Simulation summary

According to GGA-PBEsol, MgCdZn<sub>2</sub>Te<sub>3</sub>S (space group Cm) (remark: doubtful) has a static dielectric constant ε<sub>0</sub> of 11.
At the r²SCAN level, InGaAl4P2As4 (space group Cm) (+2% biaxial strain in the (100) plane) shows a static dielectric constant ε<sub>0</sub> of 11.
At the r²SCAN level, ZnZrF<sub>6</sub> (space group R-3) (uniaxially strained by +1.6% along [0001], zero transverse strain) shows a static dielectric constant ε<sub>0</sub> of 7.
According to GGA-PBEsol, ZnCdSn<sub>3</sub>O<sub>8</sub> (space group Cm) (remark: doubtful) has a static dielectric constant ε<sub>0</sub> of 12.
At the GGA-PBEsol level, BeCdZn<sub>2</sub>Se<sub>4</sub> (space group R3m) (remark: doubtful) shows a static dielectric constant ε<sub>0</sub> of 10.
At the GGA-PBEsol level, B6As3PSb2 (space group P1) (remark: doubtful) shows a static dielectric constant ε<sub>0</sub> of 11.
At the GGA-PBEsol level, MgSbSe2I (space group C2/m) (-1.6% uniaxial strain along [100]) shows a static dielectric constant ε<sub>0</sub> of 28.
At the r²SCAN level, zircon-type LuVO<sub>4</sub> (space group I4<sub>1</sub>/amd) shows a static dielectric constant ε<sub>0</sub> of 12.
According to r²SCAN, BaCaBiTaO<sub>6</sub> (space group R3) has a static dielectric constant ε<sub>0</sub> of 37.
According to r²SCAN, InGa<sub>2</sub>AlO<sub>6</sub> (space group R-3) has a static dielectric constant ε<sub>0</sub> of 13.
At the GGA-PBEsol level, CuNbO<sub>3</sub> (space group C2/m) (ε<sub>biax</sub> = +1.5% in the (100) plane) (remark: doubtful) shows a static dielectric constant ε<sub>0</sub> of 18.
According to LDA, CsCaP (space group P4/nmm) (pressure: 8 GPa) (remark: doubtful) has a static dielectric constant ε<sub>0</sub> of 11.